Computed values

a ZnCN2(110) slab (P42/mmc) was studied in r2SCAN+rVV10, where its IP equals 5.85 eV. Within r2SCAN+rVV10, a Sb4SeS6(001) slab (P2) is found to have an IP of 5.56 eV. Within r2SCAN+rVV10, the (010) surface of SnO (Pmn21) is found to have an IP of 5.24 eV. In experiments on SnO (P4/nmm), the ionisation energy is 4.65 eV (film, p-type, measured in air, photoelectron spectroscopy in air). Within r2SCAN+rVV10, a ScAsTe3(100) slab (C2/m) is found to have an IP of 5.03 eV.